LuTaO4 (lutetium tantalate) (P21/c); DFT (PBEsol) (remark: doubtful); electron effective mass m*: 1.54 m_0
Sb2Se3 (antimony selenide) (Pnma), (100) biaxial strain, ε = +2.25%; r2SCAN+D3(BJ); electron effective mass m*: 0.32 m_0; vs expt.: unstrained Sb2Se3 (Pnma): electron mass 2.2 m_e
Cs4TiGeCl12 (R-3m), under 4 GPa; DFT (PBE); electron effective mass m*: 1.21 m_0
HfSi2O6 (C222), +2% uniaxial strain parallel to [010]; rSCAN; electron effective mass m*: 0.58 m_0
Li2TaNbO6 (R3), -2% uniaxial strain parallel to [0001]; DFT (PBEsol) (remark: doubtful); electron effective mass m*: 1.29 m_0
H4SnN2F2 (C2/m), shear strain of +1.5% between the [001] and [010] directions; r2SCAN+D3(BJ); electron effective mass m*: 0.41 m_0
Na2Te3 (Cmce); DFT (PBEsol); electron effective mass m*: 0.18 m_0
LaAlS3 (I-4m2); DFT (PBEsol); electron effective mass m*: 0.42 m_0